crystal  space group  functional  result
orthorhombic Rb8Na4Bi3As  Imm2, no. 44  HSEsol  calculated bandgap energy 0.4 eV
SrZnO2  P3121  hybrid DFT (HSE06)  incompressibility 100 GPa